| Formula | Space group | System | Method | Atomic volume [Å^3/atom] |
|---|---|---|---|---|
| MgGa<sub>2</sub>GeN<sub>4</sub> | I-42m | uniaxial strain ε = -1.5% along [001] | PET-OMat-S (machine-learned potential) | 12 |